Simulation summary

amorphous InGaZnO4, In atom (neighbours O at 2.12, 2.15, 2.24 and 2.44 Å; nearest metal Ga at 2.96 Å; 2.63 Å from the defect) with the most spin in its sphere at an O vacancy holding one H (charge 0; as H on metal; the missing O was bonded to 1 Ga and 2 Zn; nearest metals Ga at 1.7 Å, Zn at 2.1 Å, In at 2.6 Å, Zn at 3.0 Å and Zn at 3.4 Å) / r2SCAN (remark: not checked against measurements; a learned potential made the glass; this method's Ga and In couplings were 30 to 70% too small in two measured radicals; the isotropic part lacks core polarization; this form is never the stable one in HSE06) / isotropic hyperfine constant A_iso of ¹¹⁵In: 7693 MHz / ¹¹⁵In HFCC (smallest-magnitude principal component): 7619 MHz / principal value of A(¹¹⁵In) with the second-largest magnitude: 7623 MHz / strongest principal hyperfine coupling to the indium-115 nucleus: 7838 MHz